First-principles data

TiPt2Ga (space group Pmmn), neutral Ti antisite on the Pt site, 32-atom host supercell, chemical potentials taken from the elemental phases
functional: r²SCAN+SOC
remark: doubtful: it includes the strain energy of another functional's geometry
E_form: 0.8 eV

magnesium orthosilicate (space group Cmc2_1), Sc substituting for Mg (4-fold site), sublattice concentration 1/12
functional: DFT-PBEsol
remark: doubtful: the moment doesn't fit the electron count, so bands are partly filled on this k-mesh
net magnetic moment of the simulation cell (spin only): 0.708 Bohr magnetons
maximum local spin moment: 0.398 Bohr magnetons